DFT results

We ran DFT-HSE06 on YCoC (yttrium cobalt carbide) [P4₂/mmc, #131] and found that its DOS within ~0.2 eV of E_F is 0.177 states/eV per atom, its spin polarization near the Fermi level is 11.31 % and its max. atomic spin moment m_s is 2.007 Bohr magnetons. We ran DFT-HSE06 on the Ba-Pt-Li compound Ba₄PtLi [C2/m, #12] and found that its formation energy from the elements is -0.30 eV per atom.